Crystal	Space group	Method	Calculated band gap Eg [eV]	experimental value
GaVO4	R3c	HSE06	4.96	-
Ti₂YLaO₅S₂	I4mm	DD-r2SCANH with spin-orbit coupling	2.16	-
SiO2	I-43m	HSE06	7.49	SiO2 (phase not stated): band gap 9.0 eV (300 K)
RbO2	Immm	HSE06+D3	2.34	-
nacaphite (Na₂CaPO₄F)	-	HSE06	6.71	-
ScLuH₂O₂	P4̄m2	DD-r2SCANH with spin-orbit coupling	4.81	-
Sc2Sn3Te6	C2/m	r2SCAN+rVV10	0.39	-
W₆VO₁₂	R3̄	r2SCANh	0.92	-